Calculated properties

With transition-state theory on ωB97M-V//r²SCAN+rVV10, we obtain for the reaction SiMe3(NMe2) → SiMe3* + NMe2* (opening one of the surface's Si-O bonds; SiMe3(NMe2) = (dimethylamino)trimethylsilane) on low-cristobalite SiO2(101) carrying 4.9 surface-bound Cl per nm² (surface cell area 1.63 nm², p = 10 Pa) (remark: r2SCAN+rVV10 missed its lab check on sticking probabilities; with estimated vibrations) a log10 of the surface reaction rate constant relative to the adsorbed state, k in s⁻¹, T = 250 °C of -15.8.